First-principles data

the gas-phase ion-pair formation e⁻ + P(OMe)2 → P(OMe)⁺ + OCH3⁻ + e⁻
functional: r2SCAN-D4//ωB97X-D3(BJ)
remark: not checked against measurements
thermochemical threshold at 0 K: 10.04 eV

gas-phase dissociative electron attachment e⁻ + SnMe3(dmp) → SnMe3 + dmp⁻, dmp: 3-dimethylaminopropyl
functional: B2GP-PLYP-D3(BJ)//ωB97X-D3(BJ)
remark: not checked against measurements
thermochemical threshold at 0 K: 2.98 eV

adsorbate-free Cu (111) facet, C atom (bonded to N, and to 3 Cu of the surface) of intact adsorbed CN, coverage 1.14 × 10¹⁴ cm⁻²
functional: r2SCAN ΔSCF on r2SCAN+rVV10 geometries
remark: not checked against measurements
EB(C 1s) + Φ(adsorbate-free surface) − EB(C 1s of C bonded to 4 H in gas-phase CH₄): -2.00 eV
initial-state contribution to ΔCEBE(C 1s) w.r.t. C bonded to 4 H in an isolated CH₄ molecule, with the work function φ of the adsorbate-free slab added: 1.65 eV
screening contribution to the C 1s binding energy shift with respect to C bound to 4 H in gaseous CH₄, with the work function of the adsorbate-free surface added: -3.65 eV

CHNH* dissociation into CH* and NH* on W(110)
functional: rev-vdW-DF2
C–N distance in the transition state, breaking bond: 1.91 Å
modulus of the imaginary harmonic frequency of the transition structure on a rigid slab: 435 cm^-1
net Bader charge of the adsorbate at the transition state: -1.41 e
E_ZPE(TS) − E_ZPE(IS): -0.07 eV

slab model of the monoclinic ZrO₂ (001) surface (P21/c, free-standing, 2 cation layers), pristine surface
functional: r2SCAN+rVV10
remark: not checked against measurements; it may have no barrier to the lower form; only metastable
surface stress fxx (x along the 5.13 Å cell edge, tensile > 0): 2.08 N/m
transverse surface stress (90° to the 5.13 Å cell axis, tensile > 0): 1.43 N/m
shear surface stress along the 5.13 Å cell edge (absolute value): 1.51 N/m

an O vacancy with added N near the interface of amorphous SiO2 on amorphous InGaZnO4 (model 2), 2.3 Å into the amorphous InGaZnO4 from interface 1
functional: HSE06
remark: one site in one model; shallow levels aren't counted; includes a wider rearrangement of the stack
thermodynamically stable charge state with EF at the valence band maximum of amorphous InGaZnO₄: 3 e
most stable charge state when EF lies at the CBM of a-InGaZnO₄: -1 e

OH-terminated α-Al₂O₃(0001) with a bridging OH density of 15.3 nm⁻², ordered monolayer of the aminosilane C14H16F17NSi (O-H* + R-SiMe2(NMe2) → O-SiMe2R* + HNMe2, R = 1H,1H,2H,2H-perfluorodecyl), molecules packed at 2.04 per nm², 2 to a cell
functional: r2SCAN+rVV10 on rev-vdW-DF2 geometries
remark: this kind of calculation missed its lab check; such changes were mostly too negative
ΔΦ (vacuum level shift, no band bending): 1.05 eV

amorphous SiO2 with 4.1 OH per nm², carrying the product of O-H* + RuCpEt(CO)2 → O-Ru(C5H5)(CO)2* + C2H6, reaction Ru(C5H5)(CO)2* + H2 → RuH(C5H5)(CO)2* + H* (with that H on an atom that held the fragment, and then RuC7H6O2 leaves to the gas), lateral cell area 1.45 nm², under 10 Pa of gas
functional: transition-state theory on ωB97M-V//r2SCAN+rVV10
remark: not checked against measurements; one patch of a glass that a learned potential made; the precursor's own reaction is doubtful; the slab has a lower form
Arrhenius activation energy at 250 °C, relative to the adsorbed state: 1.19 eV
log10 of the surface reaction rate constant relative to the adsorbed state, k in s⁻¹, T = 250 °C: 0.5
log10 of the reverse rate constant in s⁻¹ at 250 °C: -1.3
Arrhenius desorption energy E_des of the gaseous product, T = 250 °C: 0.87 eV
base-10 logarithm of the product desorption rate constant in s⁻¹ at 250 °C: 10.2
base-10 logarithm of the reactive sticking coefficient, 250 °C: -12.6

polar orthorhombic HfO₂ (space group Pca2_1) with 6.25% of the cations replaced by La and 3.12% of the anions replaced by F, σ = 0, Hf₃₀La₂O₆₂F₂ SQS (one configuration), monodomain, direction 1 = longest axis, direction 3 = +P defined from the fluorite structure
functional: HSE06
remark: not checked against measurements
elastic modulus C44: 91 GPa
elastic modulus C55: 76 GPa
elastic modulus C66: 118 GPa

nickel monoaluminide (NiAl) (Pm-3m, No. 221), Ni vacancy (VNi)
functional: r2SCAN
remark: not checked against measurements
migration volume: 6.2 Å³
harmonic transition state theory (hTST) attempt frequency: 42 THz
absolute value of the saddle-point imaginary phonon frequency: 5.0 THz

adsorbate-free Ru (0001) facet, N atom (bonded to 2 H and N, and to Ru of the surface; one of 2 alike) of intact adsorbed N2H4, coverage 0.99 × 10¹⁴ cm⁻²
functional: r2SCAN ΔSCF on r2SCAN+rVV10 geometries
N 1s BE (vs. EF, one-point calibration to experiment): 401.05 eV

underdense amorphous InGaZnO₄ of density 5.24 g/cm³, O atom (bonded to 2 In, 1 Ga and 1 Zn; 3.99 Å from the defect) at an O vacancy holding one H (charge +1; as H on metal; the missing O was bonded to 2 Ga and 2 Zn; nearest metals Ga at 1.8 Å, Ga at 1.9 Å, Zn at 2.6 Å, Zn at 3.3 Å and Zn at 3.6 Å)
functional: HSE06 on r2SCAN geometries
remark: such values missed their lab check; a learned potential made the glass
¹⁷O NMR quadrupolar coupling parameter C_Q: 3.21 MHz

uncovered, distorted (100) face of TaN in its cubic phase, surface Ta atom (bonded to 5 N, and to C of the adsorbate; 0.7 Å below the adsorbate-free surface's top heavy atom) beside reacted hexafluorobutadiene (split into C4F2 (on N and Ta) and 4 × F (on Ta)), coverage 0.65 × 10¹⁴ cm⁻²
functional: r2SCAN ΔSCF on r2SCAN+rVV10 geometries
remark: its lab check passed, but had no case like this; the thin slab distorts; the surface is metastable, as it has a lower form; the slab is probably too thin, so it may be 0.4 eV off; other products may be lower
ΔEB(Ta 4f7/2) relative to the substrate line: -0.64 eV
initial-state contribution to the Ta 4f7/2 core-level shift relative to the substrate peak: -0.91 eV
final-state contribution to the Ta 4f7/2 core-level shift relative to the substrate peak: 0.27 eV

HfO₂-on-SiO₂ dielectric stack on the (001) surface of silicon, Si atom (bonded to 2 O at 1.59 to 1.60 Å, 1 H at 1.65 Å and 1 Si at 2.34 Å; bonded to the added H; 0.1 Å into the Si from the Si/SiO2 interface at the channel's upper face) at interstitial H (charge +1; 0.7 Å into the Si from the Si/SiO2 interface at the channel's upper face) in a stack
functional: HSE06
remark: one small model of the interface
ground-state intrinsic atomic orbital (IAO) charge on the silicon atom: 1.30 e

reaction C₂F(g) + e⁻ → CF⁻(g) + C(g), parent molecule: fluoroethynyl radical
functional: CCSD(T)//ωB97X-D3(BJ)
remark: not checked against measurements
thermochemical threshold at 0 K: 4.69 eV

amorphous In-Ga-Zn oxide (In:Ga:Zn = 1:1:4), O atom (bonded to 1 Ga and 3 Zn; 3.26 Å from the defect) at an O vacancy (charge +2; the missing O was bonded to 1 In, 1 Ga and 1 Zn; nearest metals In at 2.3 Å, Zn at 2.5 Å, Ga at 2.7 Å, In at 3.4 Å and In at 3.5 Å)
functional: HSE06 on r2SCAN geometries
remark: such values missed their lab check; a learned potential made the glass
¹⁷O NMR quadrupolar coupling parameter C_Q: -2.39 MHz